crystal, space group, system, method, result
NaS3Y2, P-3m1, -, PBEsol, calculated E_gap 0.00 eV
GeInSbSi, Cc, -, r2SCAN, r2SCAN electronic dielectric constant 16.65
CuLi7O16Si4Sr4, P2, -, r2SCAN, mass density 3.85 g/cm^3; cohesion energy 5.48 eV/atom
In6N4Ni13Pd4Pt(102), P4/mmm, NSP calculation, r2SCAN, γ_surf 1.47 J/m2